Simulation summary

According to ωB97M-V/SMD//B3LYP-D4, the first intermediate in the aqueous cleavage of the Si-N bond of Si(OSiH3)(NH2)2-NHSiH3 (a cluster model of silicon oxynitride) by HF (3 further explicit waters, etchant at 1 mol/L, associative path; at this point: adduct) has a Wiberg index of the scissile Si–N bond to the leaving group of 0.77, an intrinsic atomic orbital partial charge on the central silicon atom of 1.80 e, an IAO-derived partial atomic charge on the N being displaced of -1.18 e and a Wiberg bond order (WBO) of the new silicon–fluorine bond of 0.46.
According to ωB97M-V/SMD//B3LYP-D4, the first transition state in the aqueous cleavage of the Si-N bond of Si(NHSiH3)3-NH2 (a cluster model of silicon nitride) by OH⁻ with N(CH3)4⁺ (3 further explicit waters, etchant at 1 mol/L, its parts already together, associative path; at this point: Si-O forms) has a Wiberg index of the scissile Si–N bond to the leaving group of 0.75, an intrinsic atomic orbital partial charge on the central silicon atom of 1.71 e, an IAO-derived partial atomic charge on the N being displaced of -1.00 e and a Wiberg bond index of the forming Si–O bond of 0.15.
According to ωB97M-V/SMD//B3LYP-D4, the intermediate in the aqueous cleavage of the Si-N bond of Si(OH)3-NH2 (a cluster model of silicon nitride) by water (3 further explicit waters, in pure water, associative path; at this point: adduct) has a Wiberg index of the scissile Si–N bond to the leaving group of 0.41, an intrinsic atomic orbital partial charge on the central silicon atom of 1.86 e and an IAO-derived partial atomic charge on the N being displaced of -0.76 e.
At the ωB97M-V/SMD//B3LYP-D4 level, the fifth intermediate in the aqueous cleavage of the Si-N bond of Si(NH2)2F-NHSiH3 (a cluster model of silicon nitride) by HF (3 further explicit waters, etchant at 1 mol/L, associative path; at this point: adduct) shows a Wiberg index of the scissile Si–N bond to the leaving group of 0.42, an intrinsic atomic orbital partial charge on the central silicon atom of 1.84 e, an IAO-derived partial atomic charge on the N being displaced of -0.92 e and a Wiberg bond order (WBO) of the new silicon–oxygen bond of 0.56.
At the ωB97M-V/SMD//B3LYP-D4 level, the fourth transition state in the aqueous cleavage of the Si-N bond of Si(NHSiH3)2(OH)-NHSiH3 (a cluster model of silicon nitride) by HF with H3PO4 (3 further explicit waters, etchant at 1 mol/L, its parts already together, associative path; at this point: Si-O breaks) shows a Wiberg index of the scissile Si–N bond to the leaving group of 0.74, an intrinsic atomic orbital partial charge on the central silicon atom of 1.79 e and an IAO-derived partial atomic charge on the N being displaced of -1.19 e.
At the ωB97M-V/SMD//B3LYP-D4 level, the third intermediate in the aqueous cleavage of the Si-N bond of Si(NHSiH3)(OSiH3)(OH)-NHSiH3 (a cluster model of silicon oxynitride) by acid hydrolysis with H3O⁺ (3 further explicit waters, etchant at 1 mol/L, associative path; at this point: adduct) shows a Wiberg index of the scissile Si–N bond to the leaving group of 0.43, an intrinsic atomic orbital partial charge on the central silicon atom of 1.83 e and an IAO-derived partial atomic charge on the N being displaced of -0.92 e.
At the ωB97M-V/SMD//B3LYP-D4 level, the third transition state in the aqueous cleavage of the Si-N bond of Si(NH2)2-NH in the ring Si(NH2)2NH(SiH2NH) (a cluster model of silicon nitride) by H3PO4 (3 further explicit waters, etchant at 1 mol/L, associative path; at this point: Si-N breaks) shows a Wiberg index of the scissile Si–N bond to the leaving group of 0.17, an intrinsic atomic orbital partial charge on the central silicon atom of 1.78 e and an IAO-derived partial atomic charge on the N being displaced of -1.01 e.
At the ωB97M-V/SMD//B3LYP-D4 level, the second intermediate in the aqueous cleavage of the Si-N bond of Si(NH2)3-NH2 (a cluster model of silicon nitride) by water (helped by HF) (3 further explicit waters, etchant at 1 mol/L, associative path; at this point: adduct) shows a Wiberg index of the scissile Si–N bond to the leaving group of 0.42, an intrinsic atomic orbital partial charge on the central silicon atom of 1.71 e, an IAO-derived partial atomic charge on the N being displaced of -0.76 e and a Wiberg bond order (WBO) of the new silicon–oxygen bond of 0.46.
At the ωB97M-V/SMD//B3LYP-D4 level, the second transition state in the aqueous cleavage of the Si-N bond of Si(NH2)2F-NHSiH3 (a cluster model of silicon nitride) by two HF (3 further explicit waters, etchant at 1 mol/L, its parts already together, associative path; at this point: H transfer) shows a Wiberg index of the scissile Si–N bond to the leaving group of 0.82, an intrinsic atomic orbital partial charge on the central silicon atom of 1.88 e and an IAO-derived partial atomic charge on the N being displaced of -1.18 e.
According to ωB97M-V/SMD//B3LYP-D4, the third intermediate in the aqueous cleavage of the Si-N bond of Si(OH)3-NHSiH3 (a cluster model of silicon nitride) by HO2⁻ (keeping its O-O bond) (3 further explicit waters, etchant at 1 mol/L, associative path; at this point: adduct) has a Wiberg index of the scissile Si–N bond to the leaving group of 0.34, an intrinsic atomic orbital partial charge on the central silicon atom of 1.81 e and an IAO-derived partial atomic charge on the N being displaced of -0.94 e.
According to ωB97M-V/SMD//B3LYP-D4, the first transition state in the aqueous cleavage of the Si-N bond of Si(NH2)(OH)2-NHSiH3 (a cluster model of silicon nitride) by HF (3 further explicit waters, etchant at 1 mol/L, associative path; at this point: Si-F forms) has a Wiberg index of the scissile Si–N bond to the leaving group of 0.83, an intrinsic atomic orbital partial charge on the central silicon atom of 1.87 e, an IAO-derived partial atomic charge on the N being displaced of -1.19 e and a Wiberg bond index of the forming Si–F bond of 0.13.
According to ωB97M-V/SMD//B3LYP-D4, the fifth transition state in the aqueous cleavage of the Si-N bond of Si(OSiH3)2(NH2)-NHSiH3 (a cluster model of silicon oxynitride) by water (helped by H3PO4) (3 further explicit waters, etchant at 1 mol/L, associative path; at this point: Si-O breaks) has a Wiberg index of the scissile Si–N bond to the leaving group of 0.47, an intrinsic atomic orbital partial charge on the central silicon atom of 1.81 e and an IAO-derived partial atomic charge on the N being displaced of -0.93 e.